tetragonal Mn6Ni2CN [No. 123] by PET-OMat-S (machine-learned potential) -> formation enthalpy -0.1 eV/atom